Computed values

formula, theory, remark, minimum energy thermochemically required for the reaction at 0 K [eV]
gas-phase dissociative ionization e⁻ + AlMe(NMe3) → AlMe + NMe3⁺ + 2 e⁻, ωB97M-V//ωB97X-D3(BJ), not checked against measurements, 8.25